1. MoF₅ + CH₃CH(CH₃)OH → Mo(CH₃CH(CH₃)O)F₄ + HF (protonolysis, gas phase): ωB97X-D3(BJ) length of the reacting Mo–F bond in the first reactant 1.81 angstrom, Mayer bond index for the Mo-F bond that reacts in the first reactant 0.96, Mo Hirshfeld charge (first reactant) 1.08 e, reacting H-O bond distance in reactant 2 0.96 angstrom, Mayer's bond order for the reacting hydrogen-oxygen bond in the second-listed reactant 0.98
2. amorphous In-Ga-Zn oxide (In:Ga:Zn = 2:3:1), In atom (neighbours O at 2.02, 2.04, 2.07, 2.18 and 2.40 Å; nearest metal Ga at 2.90 Å; 2.54 Å from the defect) at an O vacancy (charge +2; the missing O was bonded to 1 In and 2 Ga; nearest metals Ga at 2.4 Å, In at 2.5 Å, Ga at 3.4 Å, In at 3.4 Å and Ga at 3.4 Å): r²SCAN (remark: not checked against measurements; a learned potential made the glass; includes a lasting rearrangement of the glass; without the cell's charged background, about 0.2 eV higher per unit of positive charge; with the core hole its sign may differ) initial-state contribution to the In 1s binding energy shift from the average over In atoms in the defect-free film 0.29 eV, initial-state In 1s core-level shift (CLS) from the same atom's binding energy in the pristine structure 0.29 eV
3. amorphous Ga-Zn-O with Ga:Zn = 1:1, O atom (bonded to 2 Ga and 2 Zn; 2.81 Å from the defect) at interstitial H (charge +1; as a hydroxyl; nearest metals Zn at 2.3 Å, Zn at 2.3 Å, Ga at 2.4 Å, Zn at 2.5 Å and Ga at 3.0 Å): r²SCAN (remark: such values missed their lab check; a learned potential made the glass) ¹⁷O quadrupolar coupling constant C_Q 3.81 MHz, EFG asymmetry parameter η 0.18
4. aqueous cleavage of the Si-O bond of Si(OSi(OH)3)F2-OSi(OH)3 (a cluster model of SiO2) by water (helped by H3PO4), 3 further explicit waters, etchant at 1 mol/L, associative path: ωB97M-V/C-PCM//B3LYP-D4 (remark: this method missed its lab check) Gibbs free energy of activation ΔG‡ at 25 °C for the greatest climb from the reactants or any previously reached minimum 60.0 kJ/mol, log10 k (Eyring, per bond, k in s⁻¹, 25 °C, 1 M etchant) 2.3
5. 2×1-reconstructed silicon (001) surface passivated with hydrogen, reaction GeH3SiH3(g) + H* → GeH3* + SiH4(g) (exchange with a surface group; the molecule's Ge atom gives one of its own H atoms to the leaving group, and takes the surface's) at a surface Si atom, 2.36 nm² cell: r2SCAN+rVV10 (remark: not checked against measurements) E_act (adsorbed reactants → TS) 1.56 eV, ΔETS (vs. separated reactants) 1.20 eV, reverse barrier from the adsorbed products 1.64 eV, effective barrier with desorption included (largest climb from any state to a later one along the reaction path) 1.56 eV
6. the gas-phase ligand exchange Mo((CH3)3CN)2Cl2 + SiH3N(CH3)2 → Mo((CH3)3CN)2(N(CH3)2)Cl + SiH3Cl: ωB97X-D3(BJ) entropy of reaction at 298 K and 1 bar -13.7 J/(mol K), zero-point vibrational energy contribution to the heat of reaction -1.1 kJ/mol
7. gallium nitride (GaN), (Li_Ga–Beᵢ) defect complex, net spin 1 μB at charge +1 and 0 μB at charge 0: r²SCAN (remark: it has rearranged away from the named sites; the same atoms are lower as another defect; one charge would lose its carrier to a band; depends on the cell's size; such values missed their lab check) effective mode energy in charge state +1, one-dimensional +1/0 configuration coordinate 19 meV, Franck–Condon relaxation energy in charge state 0 after a vertical transition from charge state +1 0.26 eV, S (q = 0, from the q = +1 geometry) 5.0, effective mode energy in charge state 0, one-dimensional +1/0 configuration coordinate 35 meV, PL FWHM (0 K, electron capture, initial charge +1) 0.34 eV
8. pristine β-Si₃N₄(0001), Cl atom (bonded to Si, and to Si of the surface; Cl-Si 2.34 Å, Cl-surface Si 2.24 Å) of intact adsorbed SiHCl3, coverage 0.67 per nm²: PBEsol ΔSCF on r2SCAN+rVV10 geometries (remark: its lab check passed, but had no case like this; the surface is metastable, as it has a lower form; at best metastable, as a reacted form is lower) binding energy Eb of the chlorine 2p3/2 level with respect to the vacuum level of the surface without adsorbates (calibrated to one measured line) 205.96 eV
9. gaseous Cr(CO)3, name: tricarbonylchromium: B2GP-PLYP-D3(BJ)//ωB97X-D3(BJ) (remark: this method's mean absolute error is over its lab check's limit; a ground state's spin is unsure) AEA 1.26 eV
10. single W adatom on Mo(110) with Sb in a quarter of its top layer: r2SCAN+rVV10 (remark: this method missed its lab check on metal adatoms; a lower site may have been missed; the adatom is metastable, as it's lower once it enters or rearranges the surface; the adatom is partly embedded, or the surface buckles under it; the added element's arrangement is assumed) adsorption energy referenced to the isolated gas-phase atom (negative if bound) -5.246 eV
11. aluminum nitride (AlN), point defect Ca_Al, charge 0, spin 1/2, about Cs symmetry, nucleus: Al with 4 N at 1.87 to 1.90 Å, 4.53 Å from the atom with the most spin, mean of 2 alike: PBEsol on HSE06 geometries e²qQ/h of ²⁷Al -2.40 MHz, net spin within the atom's Voronoi cell 0.005 electrons
12. gas-phase silylation MoCp2Cl2 + SiH4 → Mo(SiH3)CpCl2 + CpH: transition-state theory with Eckart tunneling on r2SCAN-D4//ωB97X-D3(BJ) (remark: not checked against measurements; needs a change of spin, so may be far slower; another path, which needs no crossing of spins, may set the rate) log10 of the triplet-channel high-pressure limiting rate coefficient in cm³ molecule⁻¹ s⁻¹ at 100 °C -35.7, log10 of the triplet-channel high-pressure limiting rate coefficient in cm³ molecule⁻¹ s⁻¹ at 200 °C -30.9, log10 of the triplet-channel high-pressure limiting rate coefficient in cm³ molecule⁻¹ s⁻¹ at 300 °C -27.7, log10 of the triplet-channel high-pressure limiting rate coefficient in cm³ molecule⁻¹ s⁻¹ at 400 °C -25.4
13. the gas-phase dissociative electron attachment e⁻ + PtCp2 → PtCp + Cp⁻: r2SCAN-D4//ωB97X-D3(BJ) (remark: not checked against measurements) thermochemical onset at 0 K 1.57 eV
14. pristine β-Ga₂O₃(010), surface O atom (bonded to 2 Ga, and to C of the adsorbate; 0.9 Å above the adsorbate-free surface's top heavy atom) beside intact adsorbed acetic acid, coverage 0.73 per nm²: r2SCAN ΔSCF on r2SCAN+rVV10 geometries (remark: its lab check passed, but had no case like this; the surface is metastable, as it has a lower form; at best metastable, as a reacted form is lower; a bond of the surface opens) binding energy Eb of the oxygen 1s level with respect to the vacuum level of the surface without adsorbates (calibrated to one measured line) 537.58 eV, ΔEB(O 1s) relative to the substrate line 1.24 eV, initial-state contribution to the substrate-referenced oxygen 1s binding-energy shift 1.02 eV, O 1s final-state shift vs. the substrate line 0.22 eV
15. the aqueous cleavage of the Si-O bond of Si(CH3)(OH)2-OSiH3 (a cluster model of a low-k organosilicate) by water, 1 further explicit water, in pure water, direct path with no adduct: ωB97M-V/SMD//B3LYP-D4 (remark: this method missed its lab check) Gibbs free energy of activation ΔG‡ at 25 °C for the greatest climb from the reactants or any previously reached minimum 128.6 kJ/mol, lg(k/s⁻¹) per bond from Eyring theory in pure H2O at 25 °C -9.7
16. MoN (Pnma), interstitial Os: r²SCAN q_Bader(Os) 0.45 e, Os site moment, m(Os) 0 μ_B, defect relaxation volume 22.5 Å^3, d_min(Os-N) 1.90 angstrom, d_min(Os-Mo) 2.47 angstrom
17. amorphous InGaZnO4, In atom (bonded to 6 O; 2.89 Å from the defect) at an O vacancy holding one H (charge -1; as H on metal; the missing O was bonded to 2 Ga and 1 Zn; nearest metals Ga at 1.5 Å, Ga at 1.5 Å, Zn at 2.0 Å, Zn at 3.8 Å and In at 3.8 Å): r²SCAN (remark: such values missed their lab check, which had only other elements; a learned potential made the glass; metals trap two of the electrons, and in HSE06 such forms are almost never as stable as charge +1) ¹¹⁵In C_Q 155 MHz, EFG asymmetry parameter η 0.68
18. initially bare Ge(100), with buckled dimers (p(2×2)), then modified (added F: 1.6 per nm²), recoil ejection of F from the surface, kick along the outward normal to the F atom, which has 1 F-Ge bond to the surface and is outermost, 1.28 nm² cell at 0 K: r2SCAN molecular dynamics (remark: not checked against measurements) estimated kinetic energy remaining in the outward motion of F once free of the surface, given a recoil of 5.173 eV 0.14 eV, estimated kinetic energy remaining in the outward motion of F once free of the surface, given a recoil of 7.019 eV 2.08 eV
19. Si₀.₅Ge₀.₅(100)-(2×1) with one H on each dimer atom, then O added at 19.6 per nm², recoil ejection of OH from the surface, kick along the outward normal to the group OH as a whole, which has 1 O-Si bond to the surface and whose O lies 1.43 Å below the highest atom, 1.22 nm² cell at 0 K: r2SCAN molecular dynamics (remark: not checked against measurements) estimated residual outward kinetic energy of OH after escape, for a recoil energy of 7.25 eV 0.20 eV, estimated residual outward kinetic energy of OH after escape, for a recoil energy of 8.515 eV 1.77 eV
20. iridium interstitial in amorphous La₂Si₂O₇, mean over cells' lowest sites: r²SCAN (remark: not checked against measurements; a learned potential made the glass) E(3+/2+) - E_VBM 1.23 eV, E(2+/+) - E_VBM 1.85 eV, E(+/0) - E_VBM 2.67 eV, E(0/-) - E_VBM 2.98 eV
21. Ru substituting for Ni at the coincidence interface of Si-terminated NiSi2(111) with O-terminated α-quartz SiO2(0001), one solute atom per 0.88 nm², matched at 7:4 surface cells, rotated by 19.1°, SiO2 strained by 2.4% and 2.4%: r²SCAN (remark: this method missed its lab check; an idealized interface, with no sites tried inside the SiO2; the partner has distorted; the conductor would break within itself first; the bare oxygen-rich face may have a lower form) ΔW_sep per solute atom (Rice-Wang), solute on the NiSi₂ fracture surface, negative for embrittlement 0.19 eV, change in work of separation per unit area, solute on the NiSi₂ fracture surface 0.03 J m⁻²
22. amorphous In-Zn-O with In:Zn = 1:2, O atom (bonded to 3 In and 1 Zn; 3.62 Å from the defect) at an O vacancy (charge +2; the missing O was bonded to 2 In and 2 Zn; nearest metals Zn at 1.9 Å, In at 1.9 Å, Zn at 2.0 Å, In at 2.5 Å and Zn at 3.0 Å): LAK on r2SCAN geometries (remark: such values missed their lab check; a learned potential made the glass) ¹⁷O quadrupolar coupling constant C_Q 2.55 MHz
23. bare rutile SnO2(110), ordered monolayer of the phosphonic acid C10H6F17O3P (R-PO(OH)2 → RPO3H* + H*, R = 1H,1H,2H,2H-perfluorodecyl, H* on a surface anion), 1.86 molecules per nm², 2 per cell: optB88-vdW on rev-vdW-DF2 geometries (remark: not checked against measurements; sensitive to the slab's thickness; protons moved, so the layer isn't quite the equation's product) average reaction energy per adsorbate (uncoated surface and gas as reference, negative = favourable) -4.91 eV
24. reaction CH3OH* → CH3* + OH* on Rh(111) precovered with 2.5 Me-amd per nm², 1.57 nm² cell, Me-amd: N,N'-dimethylacetamidinate: optB88-vdW//rev-vdW-DF2 (remark: the same calculation in rev-vdW-DF2 missed its lab check on clean surfaces' barriers; the barrier may be too high, as the path starts above the reactants' lowest state; it binds differently on the clean surface; the clean surface's cell may differ in width) transition-state destabilization relative to the clean surface, both energies referenced to the gas (positive = less stable) -0.04 eV
25. α-cristobalite SiO₂(101) surface with 4.9 single silanol groups/nm², reaction Al-O-H* + TiCl4 → Al-O-TiCl3* + HCl (next cycle's ligand exchange; following O-H* + AlMe3 → O-AlMe2* + CH4 and then O-AlMe2* + H2O → O-AlMe(OH)* + CH4 and then O-AlMe(OH)* + H2O → O-Al(OH)2* + CH4; the grafted Al is bonded to one O and one OH of the surface), 1.63 nm² cell: r2SCAN+rVV10 (remark: the starting surface has a lower form) slab HOMO energy vs. vacuum before reaction -7.56 eV, slab ε_LUMO referenced to the vacuum level (before reaction) -1.39 eV, change in the supercell dipole moment along the outward surface normal from the pre-reaction surface to the TS -0.31 e Å
26. corundum (alumina), (La_Al–Oᵢ) defect complex, charge -1, spin 1/2, about C1 symmetry, nucleus: O with 3 Al at 1.80 to 1.99 Å and 1 O at 1.87 Å, part of the defect, 1.87 Å from the atom with the most spin: HSE06 (remark: this charge is never the stable one) ¹⁷O A-tensor eigenvalue of smallest magnitude 10.7 MHz, intermediate-magnitude principal value of the ¹⁷O hyperfine tensor 11.2 MHz, ¹⁷O A-tensor eigenvalue of largest magnitude -223 MHz, core-polarisation term of the isotropic ¹⁷O HFCC 65.9 MHz
27. bare Pt(111) substrate, ordered monolayer of the alkyne C8H6 (R-C≡CH → RCC* + ½ H2, R = phenyl), 4.28 molecules per nm², 2 per cell: optB88-vdW on rev-vdW-DF2 geometries (remark: not checked against measurements; noisy by about 0.05 eV) bare-substrate work function 5.98 eV
28. uncovered Cu₂O (111) crystal face, etch step CF4(g) → CF3 (near the surface, with no covalent bond to it) + F (on 1 Cu), with the surface's Cu-Cu and Cu-Cu formed (CF4 breaking its C-F bond), 1.24 nm² cell: rev-vdW-DF2//r2SCAN+rVV10 (remark: not checked against measurements; the surface is metastable, as it has a lower form) E_act (adsorbed reactants → TS) 1.52 eV, ΔETS vs. isolated reactants 1.37 eV, energy barrier for the reverse reaction -0.09 eV, effective activation energy Ea,eff (greatest rise from any state to any later state) 1.61 eV
29. amorphous Ga-Zn-O with Ga:Zn = 5:1, O atom (neighbours Ga at 1.85 Å (which has 4 O), Ga at 1.88 Å (4 O), Ga at 1.93 Å (4 O); 2.43 Å from the defect) at an O vacancy (charge +2; the missing O was bonded to 3 Ga; nearest metals Ga at 2.0 Å, Ga at 2.1 Å, Ga at 2.7 Å, Ga at 2.7 Å and Zn at 3.2 Å): r2SCAN with half a core hole (remark: such values missed their lab check; a learned potential made the glass) O K-edge onset energy relative to that of the same atom in the defect-free cell -0.18 eV, change in oxygen K-edge X-ray absorption centroid energy from that of the same atom without the defect -0.14 eV
30. bare Ag(111) substrate, ordered monolayer of the phosphonic acid C11H23O3P (R-PO(OH)2 → RPO3H* + ½ H2, R = undec-10-enyl), 4.63 molecules per nm², 1 per cell: rev-vdW-DF2 number of gauche defects in the tails 0 per cell, ⟨N_bonds⟩ (molecule–surface) 3 per molecule, average distance from the adsorbate's O to the surface Ag atoms it is bonded to 2.40 angstrom
31. amorphous In-Zn-O with In:Zn = 2:1, hydroxyl's O at two interstitial H from a split H2 (charge 0): HSE06 on r2SCAN geometries (remark: such values missed their lab check; a learned potential made the glass) average magnitude of C_Q = e²qQ/h for ¹⁷O across 4 sites 4.22 MHz, lowest absolute value of C_Q(¹⁷O) across 4 sites 2.55 MHz, ¹⁷O C_Q magnitude (max of 4 sites) 5.20 MHz, spread (1 s.d.) in the absolute value of the nuclear quadrupole coupling constant C_Q of ¹⁷O among 4 sites 1.23 MHz
32. diamond(100)-(2×1), with one H on each dimer atom, after replacing 11.9 H per nm² by Cl, removal of one surface atom as CCl(g), 1.01 nm² cell: r2SCAN+rVV10 (remark: not checked against measurements; an upper bound) lowest removal energy found among the sites, with any ligands supplied by the surface 7.00 eV